compound & case & theory & remark & etch product desorption energy [eV] \\
\hline
(0001) surface of fluorinated α-Al₂O₃, 10.2 F atoms/nm² & reaction Al(SCH3)* + 2 F* → Al vacancy + AlF2(SCH3)(g) at a top Al atom (originally bonded to 3 F and 3 O), 1.37 nm² supercell with the surface rebuilt & RPBE//r2SCAN+rVV10 & not checked against measurements; the surface has many rebuilt forms, and lower ones may exist & 3.20 \\
GaF3(01-12) at its fivefold site & reaction Ga(C2H5)2* + F* → Ga vacancy + GaF(C2H5)2(g) at a top Ga atom (originally bonded to 5 F), 2.01 nm² cell & RPBE//r2SCAN+rVV10 & not checked against measurements; a state may be metastable & 0.94 \\